DFT results

1. amorphous 29In2O3-46.5ZnO-24.5SnO2 (mol%): r2SCAN with HSE06's shift (remark: a learned potential made the glass) n (λ = 633 nm) 2.110
2. a-Si0.93Al0.07O0.824N0.761: r2SCAN (remark: a learned potential made the glass) static dielectric constant 6.08
3. a-Si46C14N13H27 (mass density 2.032 g cm⁻³): r2SCAN with HSE06's shift (remark: a learned potential made the glass; this method failed a lab check: refractive index) n (λ = 633 nm) 2.555
4. a-Ge20In16Se64: r2SCAN+rVV10 (remark: a learned potential made the glass) volumetric mass density 4.756 g/cm³, modulus of elasticity 22.2 GPa, average atomic coordination 2.99, average bond length 2.517 Å, formation energy -0.342 eV atom⁻¹
5. a-Ge40Te37S23: r2SCAN with HSE06's shift (remark: a learned potential made the glass) n (λ = 1550 nm) 3.756
6. amorphous Hf94Si6 oxynitride with 32% N: r2SCAN (remark: a learned potential made the glass) static dielectric constant 20.4
7. a-Zr0.9La0.1O0.995N0.636: r2SCAN with HSE06's shift (remark: a learned potential made the glass) calculated band gap energy by the Tauc method 3.09 eV, n (λ = 633 nm) 2.490
8. a-Ga26Ge6Si6Se62: r2SCAN with HSE06's shift (remark: a learned potential made the glass; this method failed a lab check: Tauc gap, between like materials) calculated band gap energy by the Tauc method 2.02 eV
9. amorphous Hf60Ti21Si10Ta9 oxide: r2SCAN+rVV10 (remark: a learned potential made the glass) volumetric mass density 7.488 g/cm³, modulus of elasticity 130 GPa, mean cation coordination number 5.86, average bond length 2.027 Å, formation energy -3.47 eV atom⁻¹
10. amorphous 60Al2O3-40B2O3 (mol%): r2SCAN (remark: a learned potential made the glass) static dielectric constant 6.30
11. amorphous 68Ga2O3·32In2O3: r2SCAN with HSE06's shift (remark: a learned potential made the glass) n (λ = 633 nm) 1.977
12. a-Si0.47B0.27Al0.26O1.349N0.257: r2SCAN with HSE06's shift (remark: a learned potential made the glass) calculated band gap energy by the Tauc method 5.97 eV, n (λ = 633 nm) 1.597
13. a-Sb35Se60Te5: r2SCAN+rVV10 (remark: a learned potential made the glass) volumetric mass density 5.266 g/cm³, modulus of elasticity 21.5 GPa, average bond length 2.652 Å, formation energy -0.150 eV atom⁻¹
14. amorphous Hf74Ta14Al12 oxide: r2SCAN+rVV10 (remark: a learned potential made the glass) volumetric mass density 8.625 g/cm³, modulus of elasticity 150 GPa, mean cation coordination number 6.14, average bond length 2.063 Å, formation energy -3.56 eV atom⁻¹
15. a-Si36Sn12Se52: r2SCAN with HSE06's shift (remark: a learned potential made the glass; this method failed a lab check: Tauc gap, between like materials) calculated band gap energy by the Tauc method 1.50 eV
16. amorphous Si59B21Al15Na5 oxide: r2SCAN with HSE06's shift (remark: a learned potential made the glass) calculated band gap energy by the Tauc method 7.26 eV, n (λ = 633 nm) 1.485
17. amorphous 47HfO2-42ZrO2-11TiO2 (mol%): r2SCAN+rVV10 (remark: a learned potential made the glass) volumetric mass density 7.407 g/cm³, modulus of elasticity 146 GPa, mean cation coordination number 6.50, average bond length 2.106 Å, formation energy -3.66 eV atom⁻¹
18. amorphous 47.6HfO2-22Al2O3-30.5TiO2 (mol%): r2SCAN with HSE06's shift (remark: a learned potential made the glass) calculated band gap energy by the Tauc method 4.23 eV, n (λ = 633 nm) 2.072
19. amorphous 85.1SiO2-10.9Al2O3-4B2O3 (mol%): r2SCAN (remark: a learned potential made the glass) static dielectric constant 4.27
20. a-Si60C40 (mass density 2.342 g cm⁻³): r2SCAN (remark: a learned potential made the glass) static dielectric constant 15.7
21. amorphous 91.9SiO2-8.1Al2O3 (mol%): r2SCAN with HSE06's shift (remark: a learned potential made the glass) calculated band gap energy by the Tauc method 7.25 eV, n (λ = 633 nm) 1.486
22. amorphous Ge50Si13Te37: r2SCAN+rVV10 (remark: a learned potential made the glass) volumetric mass density 5.122 g/cm³, modulus of elasticity 42.0 GPa, average atomic coordination 3.27, average bond length 2.568 Å, formation energy 0.0993 eV atom⁻¹
23. a-Ge30As25Se45: r2SCAN with HSE06's shift (remark: a learned potential made the glass) n (λ = 1550 nm) 3.040
24. a-Ge44Si21Te23Se12: r2SCAN with HSE06's shift (remark: a learned potential made the glass; this method failed a lab check: Tauc gap, between like materials) calculated band gap energy by the Tauc method 0.677 eV
25. amorphous Ge33Se50Te17: r2SCAN with HSE06's shift (remark: a learned potential made the glass) n (λ = 1550 nm) 2.819
26. a-Si0.7Y0.24Al0.06O0.74N0.74: r2SCAN (remark: a learned potential made the glass) static dielectric constant 10.3
27. amorphous 39.9Al2O3-51.7TiO2-8.4ZrO2 (mol%): r2SCAN (remark: a learned potential made the glass) static dielectric constant 16.9
28. amorphous 51.3TiO2-44ZrO2-4.7Nb2O5 (mol%): r2SCAN+rVV10 (remark: a learned potential made the glass) volumetric mass density 4.777 g/cm³, modulus of elasticity 133 GPa, mean cation coordination number 6.12, average bond length 2.036 Å, formation energy -3.40 eV atom⁻¹
29. a-Ge45S55: r2SCAN (remark: a learned potential made the glass) static dielectric constant 15.0
30. a-Si0.86Zr0.14O0.348N1.101: r2SCAN (remark: a learned potential made the glass) static dielectric constant 10.1
31. amorphous 83.5In2O3-16.5WO3 (mol%): r2SCAN with HSE06's shift (remark: a learned potential made the glass) calculated band gap energy by the Tauc method 2.62 eV, n (λ = 633 nm) 2.139
32. a-Sb36Ge19Te28S17: r2SCAN+rVV10 (remark: a learned potential made the glass) volumetric mass density 5.285 g/cm³, modulus of elasticity 26.1 GPa, average atomic coordination 2.80, average bond length 2.693 Å, formation energy -0.0164 eV atom⁻¹